We ran DFT-r2SCAN on B substituting for C (site 2 of 5) in Zr2Ta2MoC5 (Imm2) (1 in 15) and found that its density of states within about 0.4 eV of the Fermi level is 0.305 states/eV per atom. We ran HSE12 on a neutral In vacancy (V_In) (site 4 of 8) in trigonal In8N5As3 (P3m1) (periodic cell with 48 atoms) and found that its density of states within about 0.4 eV of the Fermi level is 0.101 states/eV per atom. When triclinic Co5Ag3 (P1) is calculated with HSE12s (remark: doubtful: the cells may be in different spin or electronic states, so their differences needn't come from the stated change), the density of states within about 0.4 eV of the Fermi level is 0.214 states/eV per atom, the spin polarisation near the Fermi level is -5.93 % and the largest spin moment on one atom is 2.371 μB. When a neutral Ti antisite on the Ta site (Ti_Ta) in trigonal Ti2TaMo3 (P3m1) (periodic cell with 36 atoms) is calculated with HSE03, the density of states within about 0.4 eV of the Fermi level is 0.849 states/eV per atom.